First-principles data

cubic CdO2; r²SCAN+rVV10; volume: 12.3 Å³/atom
hexagonal Ga2SrP2 [P63/mmc, #194]; r2SCAN meta-GGA; volume: 22.4 Å³/atom
orthorhombic K2TaO6P [Pnma, #62]; r²SCAN+rVV10; volume: 15.0 Å³/atom
orthorhombic ordered Hf0.5Ti0.5F4 [Cmmm, #65]; rev-vdW-DF2; volume: 12.9 Å³/atom